| compound | method | breaking C-H bond distance at the TS [angstrom] | H–O distance in the transition state, forming bond [angstrom] | magnitude of the TS imaginary frequency with the slab atoms held fixed [1/cm] | net Bader charge of the adsorbate at the transition state [e] | ZPE difference between transition state and initial state [eV] |
|---|---|---|---|---|---|---|
| reaction Ir(CH2CHCHCH2)(Cp)* + O* → Ir(cyclo[CCHCHCHCH])(CH2CHCHCH2)* + OH* on Ir(100) | rev-vdW-DF2 | 1.36 | 1.45 | 994 | -0.55 | -0.14 |